ordered GaTe0.25Se0.5S0.25 (#156), (0001) plane strained biaxially by -3.6% by RPBE+D3 → E(ε) − E(0) 23.67 meV atom⁻¹, ⟨σ_∥⟩ (tension positive) -4.225 GPa
Al4As3PO16 (#82), +3% uniaxial strain parallel to [001] by PBE → E(ε) − E(0) 1.867 meV atom⁻¹, uniaxial stress σ (positive in tension) 1.323 GPa
nitratine (NaNO3) (#167), (11-20) plane strained biaxially by +0.75% by PBE → E(ε) − E(0) 0.009 meV atom⁻¹, ⟨σ_∥⟩ (tension positive) 0.345 GPa
PbTiO3 (#38), (001) plane strained biaxially by -0.75% by PBE → E(ε) − E(0) 1.507 meV atom⁻¹, ⟨σ_∥⟩ (tension positive) -2.224 GPa
ordered In0.5Ga0.5AlO3 (#146), +1.5% uniaxial strain parallel to [1-100] by MACE-MPA-0 (machine-learned potential) → E(ε) − E(0) 1.837 meV atom⁻¹, uniaxial stress σ (positive in tension) 3.871 GPa
Hf2Zr5CN6 (#8), (001) plane strained biaxially by +1.2% by PET-OMat-S (machine-learned potential) → E(ε) − E(0) 4.703 meV atom⁻¹, ⟨σ_∥⟩ (tension positive) 5.109 GPa
fcc Ni, +0.75% [110]/[001] shear strain by MACE-MPA-0 (machine-learned potential) → E(ε) − E(0) 0.262 meV atom⁻¹, shearing stress (τ) 1.019 GPa
Be4CuAl (#216), (110) plane strained biaxially by -4.5% by CHGNet 0.3.0 (machine-learned potential) → E(ε) − E(0) 20.93 meV atom⁻¹, ⟨σ_∥⟩ (tension positive) -7.951 GPa
Ir11Ni (P-6m2), -1.2% uniaxial strain along [1-100] by SevenNet-l3i5 (machine-learned potential) → E(ε) − E(0) 2.040 meV atom⁻¹, uniaxial stress σ (positive in tension) -3.804 GPa
TiBr2, freestanding sheet, uniaxial strain of +2.4% parallel to the shortest primitive vector by SevenNet-0 (machine-learned potential) → E(ε) − E(0) 2.507 meV atom⁻¹, uniaxial stress (tension positive) 0.874 N/m
SiO2 (#46), +0.75% uniaxial strain parallel to [100] by non-SCC DFTB (tight binding) → E(ε) − E(0) 0.108 meV atom⁻¹, uniaxial stress σ (positive in tension) 0.299 GPa
ordered Ta0.5Nb0.5Ru (#99), (110) plane strained biaxially by +3% by PET-OMat-S (machine-learned potential) → E(ε) − E(0) 22.68 meV atom⁻¹, ⟨σ_∥⟩ (tension positive) 6.955 GPa
LaScBiAlO6 (#146), +5.4% [11-20]/[1-100] shear strain by PBE → E(ε) − E(0) 8.785 meV atom⁻¹, shearing stress (τ) 3.854 GPa
WS2, sheet, +2% uniaxial strain in its plane, at right angles to a shortest lattice vector by PBE → E(ε) − E(0) 5.026 meV atom⁻¹, uniaxial stress (tension positive) 2.704 N/m
TiF3, freestanding sheet, both in-plane lattice constants changed by +1% by MACE-MPA-0 (machine-learned potential) → E(ε) − E(0) 0.291 meV atom⁻¹, average in-plane stress (tensile positive) 0.173 N/m
orthorhombic LaTaO4, +3.6% [100]/[010] shear strain by PBE → E(ε) − E(0) 2.891 meV atom⁻¹, shearing stress (τ) 1.839 GPa